Calculated properties

Calculations on Ir on C's site in Si2CN4 [Aea2] with DD-RSH-CAM (remark: spin-orbit coupling matters here, and is left out; less sure for a partly filled d or f shell; the carriers may be the host's own; a charge may not be stable) yield a (2+/1+) CTL above the VBM of 0.55 eV, a (2+/1+) CTL below the CBM of 6.91 eV, a (2−/3−) CTL above the VBM of 6.19 eV, a (2−/3−) CTL below the CBM of 1.27 eV, a (3−/4−) CTL above the VBM of 7.02 eV and a (3−/4−) CTL below the CBM of 0.44 eV.